{"compound": "InPd3Sn2", "space_group": "Cmmm", "method": "PET-OMat-S (machine-learned potential)", "volume [Å³ per atom]": 21.0}
{"compound": "Pt5Pd", "space_group": "Cmmm", "method": "HISS+SOC", "density of states within about 0.2 eV of the Fermi level [states/eV per atom]": 1.046}
{"compound": "BaSbAs", "space_group": "Amm2", "system": "at 4.5 GPa", "method": "HSEsol", "volume [Å³ per atom]": 28.4}
{"compound": "ordered MgIn1.5Ga0.5O4", "space_group": "R-3m", "system": "biaxial ε∥ = -3.6%, (11-20) plane", "method": "r2SCAN+D4", "remark": "without LO-TO splitting", "highest zone-center phonon [cm⁻¹]": 675}
{"compound": "Fe5Ge2Mo", "space_group": "P-4m2", "method": "PET-OMat-S (machine-learned potential)", "volume [Å³ per atom]": 12.6}
{"compound": "4H-Ag", "space_group": "P63/mmc", "system": "+2% biaxial strain in the (0001) plane, other dimensions held", "method": "r2SCAN", "lowest optical phonon at the zone centre (negative if imaginary) [cm⁻¹]": 48.49}
{"compound": "BaAl2AuZn", "space_group": "I4mm", "method": "PBEsol", "phonon-limited resistivity at 300 K [μΩ cm]": 26.0}
{"compound": "Ba2MgTe2Cl2", "space_group": "I4/mmm", "method": "r2SCAN", "volume [Å³ per atom]": 36.4}